Simulation summary

Q: What does GFN1-xTB (tight binding) give for InGaAl2P4 (R3m) (remark: doubtful: the cell and its end members may not have kept one structure)?
A: The energy of mixing from InAlP2 and GaAlP2 in the R3m structure is -36.95 meV/atom.